Computed values

## Cu16Cd8Si7CSe24S8 (space group Cm, monoclinic), (111) face
DFT (r2SCAN) results
specific surface energy: 0.4 J m⁻²

## PmBi2 (space group Pnma)
DFT (r2SCAN) results
lowest formation energy of an AB + BA antisite defect pair: 1.66 eV